compound & symmetry & system & functional & remark & core-level Al 2p binding-energy shift (relative to the perfect crystal) [eV] & initial-state part of the Al 2p shift (relative to the perfect crystal) [eV] & final-state (screening) part of the Al 2p shift (relative to the perfect crystal) [eV] \\
\hline
wurtzite aluminium nitride & P6_3mc & complex of N-site C and a N vacancy (CN–VN), charge +2, atom: Al with 2 N at 1.83 Å and 1 C at 1.85 Å, 1.8 Å from the defect & r2SCAN ΔSCF & such values missed their lab check, which had only other elements & 0.66 & 0.86 & -0.20 \\